We ran PBEsol ΔSCF on r²SCAN+rVV10 geometries on a W atom (bonded to 6 F, and to Ru of the surface) of intact adsorbed WF6 on bare (110) face of RuAl (coverage 1.00 per nm²) (remark: its lab check passed, but had no case like this; partly dissociated, with a bond stretched by over 18%; its calibration, in a metal, may not carry over; at best metastable, as a reacted form is lower; less sure for a transition metal in a compound) and found that its core-level W 4f7/2 binding energy (from the Fermi level, calibrated to one measured line) is 33.85 eV.
When a surface W atom (bonded to 10 W, and to Br of the adsorbate; level with the adsorbate-free surface's top heavy atom; one of 6 alike) beside intact adsorbed HfBr4 on uncovered (110) face of tungsten (coverage 0.88 per nm²) is calculated with r²SCAN ΔSCF on r²SCAN+rVV10 geometries (remark: its lab check passed, but had no case like this; at best metastable, as a reacted form is lower), the core-level W 4f7/2 binding energy (from the Fermi level, calibrated to one measured line) is 31.25 eV, the core-level W 4f7/2 binding-energy shift (relative to the substrate's own line) is -0.14 eV, the initial-state part of the W 4f7/2 shift (relative to the substrate's own line) is 0.04 eV and the final-state (screening) part of the W 4f7/2 shift (relative to the substrate's own line) is -0.18 eV.